Calculations on CaRuO4 (I41/a, tetragonal) (ε_biax = -0.5% in the (001) plane) with DFT (r2SCAN) yield a maximum local spin moment of 0.906 Bohr magnetons, a strain energy E_s of 0.370 meV atom⁻¹ and a ⟨σ_∥⟩ (tension positive) of -0.933 GPa. With hybrid DFT (HSE06), we obtain for CaHgSe2 (R-3m, rhombohedral) a calculated minimum direct band gap of 1.670 eV. Calculations on Pb2Sn2SeSTe2 (Pm, monoclinic) with SOGGA11 yield an E_form of -0.42 eV atom⁻¹. Calculations on gamma-InSe (R3m) with DFT (r2SCAN) yield a calculated band gap E_g of 0.90 eV. As measured, InSe (R3m) has a band gap of 1.25 eV (γ, single crystal, 298 K, PL peak energy, exfoliated multilayer flake about 20 nm thick, photoluminescence).